{"compound": "Rh(CH2CHCH2)(CH2CCH2) adsorbed on RhSi(011) (MnP type, b < a < c setting) with Si termination", "method": "optB88-vdW//rev-vdW-DF2", "remark": "the same calculation in rev-vdW-DF2 missed its lab check", "reaction energy of formation from solid rhodium, gaseous CH4 and gaseous H2 [eV]": 4.95}
{"compound": "Zn0.67Mg0.33O (wurtzite), Sr content 8.33% of cation sites", "system": "single-domain, fully relaxed Zn28Mg16Sr4O48 supercell, one special quasi-random structure", "method": "DFT (PBEsol)", "remark": "the same calculation in r2SCAN+rVV10 missed its lab check", "piezoelectric coefficient d33 [pm/V]": 19.4, "piezoelectric coefficient d31 [pm/V]": -8.5, "piezoelectric coefficient d15 [pm/V]": -13.1, "d33,f (clamped film, along c) [pm/V]": 9.49}
{"compound": "InN", "space_group": "#186", "system": "Al_In at the (10-10) IDB* inversion domain boundary, q = 0", "method": "r2SCAN meta-GGA", "remark": "not checked against measurements", "E_seg at the site nearest the fault plane, negative for binding [eV]": -0.045, "E_seg at the most stable site near the fault, negative for binding [eV]": -0.112}
{"compound": "pristine C54-TiSi2(001)", "system": "reaction Hf(NMe2)4 → Hf(NMe2)3* + NMe2* (Hf(NMe2)4 = tetrakis(dimethylamido)hafnium) at a full inhibitor layer of bis(dimethylamino)dimethylsilane (bound by SiMe2(NMe2)2 → SiC4H12N* + C2H6N*; 1.3 per nm²), less one molecule per cell,, surface cell area 1.57 nm², p = 10 Pa", "method": "transition-state theory on r²SCAN+rVV10", "remark": "not checked against measurements; the slab has a lower form; with estimated vibrations", "Ea(from adsorbed state, 250 °C) in the Arrhenius rate law [eV]": 0.57, "log10 of the pre-exponential factor for the reaction from the adsorbed state in s⁻¹ at 250 °C": 13.1, "log10(k/s⁻¹) from the adsorbed state at 250 °C": 7.6, "log10 kr (reverse reaction, kr in s⁻¹) at 250 °C": 7.8, "log10 of the site-normalised forward rate (s⁻¹) at 250 °C, reverse step neglected": 4.1}
{"compound": "4H-SiC", "system": "O–vacancy defect pair (O_C–V_Si), 4H polytype, charge 0, spin 1, on the hexagonal site of C and the quasi-cubic site of Si, about Cs symmetry, nucleus: O with 3 Si at 1.83 Å, part of the defect, 3.49 Å from the atom with the most spin", "method": "r²SCAN on HSE06 geometries", "remark": "in a test radical the isotropic part was over 25% off the all-electron value", "isotropic hyperfine parameter a for ¹⁷O [MHz]": 0.94, "¹⁷O axial hyperfine parameter b with A∥ = a + 2b [MHz]": 0.15}
{"compound": "low-density amorphous InGaZnO4 (4.75 g/cm³)", "system": "In atom (neighbours O at 2.12, 2.13, 2.27 and 2.28 Å; nearest metal Ga at 3.02 Å; 3.41 Å from the defect) with the most spin in its sphere at an O vacancy holding one H (charge 0; as H on metal; the missing O was bonded to 2 In and 1 Ga; nearest metals Ga at 1.7 Å, In at 2.7 Å, Zn at 3.3 Å, Ga at 3.3 Å and In at 3.4 Å)", "method": "LAK on r²SCAN geometries", "remark": "a learned potential made the glass", "atomic s spin population ρs in the PAW sphere [electrons]": 0.225, "atomic p spin population (PAW sphere) [electrons]": 0.098, "atomic d spin population ρd within the PAW radius [electrons]": -0.007}
{"compound": "Al-terminated Al3Ta(110) slab with one Ta atom substituted for Al in its uppermost atomic plane", "method": "BEEF-vdW on rescaled rev-vdW-DF2 geometries", "remark": "the same calculation in rev-vdW-DF2 missed its lab check on pure metals", "E_sub (Ta replacing Al, solid Ta and Al as references) [eV]": 2.09, "segregation energy ΔE_seg referenced to a like site 5.3 Å beneath the surface (negative values favour this site) [eV]": 0.71}
{"compound": "intrinsic stacking fault on (111) in a random diamond-cubic Si0.5Ge0.5 alloy", "system": "solute atoms not allowed to segregate", "method": "r2SCAN meta-GGA", "remark": "this method missed its lab check", "stacking fault energy (SFE) [mJ/m²]": 62.4}
{"compound": "otherwise clean GaAs(001) with the β2(2×4) reconstruction", "system": "reaction AsH2* + H* → AsH* + H2(g) (elimination from an adsorbed fragment; the group's H leaves with the other site's H) at a threefold atom at the trench's edge and the dimer atom that it bears (Ga-AsH2 and As-H), 2.55 nm² surface cell", "method": "r²SCAN+rVV10", "zero-point energy difference between transition state and initial state [eV]": -0.10}
{"compound": "amorphous SiO2 with 4.1 OH per nm²", "system": "band of the Si-O stretch of OH bonded to Si (mixed with the motion of the slab's own bonds; bend of OH bonded to Si; one mode per cell) at the reacting site after the step O-H* + SiHCl3 → O-SiHCl2* + HCl, 1.5 nm² cell", "method": "DFT (PBEsol)", "remark": "one small patch, and a learned potential made the glass; the product may have lower forms", "average length of the stretching bonds [angstrom]": 1.638}
{"compound": "clean (110)-oriented RuAl surface", "system": "O atom (bonded to C; one of 3 alike) of intact adsorbed dicobalt hexacarbonyl tert-butylacetylene, coverage 1.00 × 10¹⁴ cm⁻²", "method": "r²SCAN ΔSCF on r²SCAN+rVV10 geometries", "remark": "not checked against measurements; at best metastable, as a reacted form is lower", "core-level O 1s binding-energy shift (relative to O bonded to C in gaseous CCTBA, after adding the adsorbate-free surface's work function) [eV]": -1.88, "initial-state part of the O 1s shift (relative to O bonded to C in gaseous CCTBA, after adding the adsorbate-free surface's work function) [eV]": -0.04, "final-state (screening) part of the O 1s shift (relative to O bonded to C in gaseous CCTBA, after adding the adsorbate-free surface's work function) [eV]": -1.84}
{"compound": "amorphous HfO2 with 6.7 OH/nm²", "system": "reaction O-H* + Hf(MeCp)2Me2 → O-Hf(MeCp)Me2* + MeCpH (Hf(MeCp)2Me2 = dimethylbis(methylcyclopentadienyl)hafnium) at a full inhibitor layer of bis(dimethylamino)dimethylsilane (bound by SiMe2(NMe2)2 + H* → SiC4H12N* + C2H7N; 1.7 per nm²), less one molecule per cell,, 1.19 nm² supercell", "method": "optB88-vdW//r²SCAN+rVV10", "remark": "not checked against measurements; a surface atom is drawn up, over an unknown barrier; one patch of a glass that a learned potential made", "reaction energy from the separated reactants to the adsorbed products [eV]": -0.73, "ΔE, separated reactants → separated products [eV]": 0.28}